Computed values

Q: What does r2SCAN meta-GGA give for a (001) slab of HfAu9 (C2/m)?
A: The E_surf is 0.98 J m⁻².

Q: What does r²SCAN+rVV10 give for a (111) slab of W2Fe2GaSb (I-42d) (no spin) (remark: may be polar)?
A: The E_surf is 2.88 J m⁻².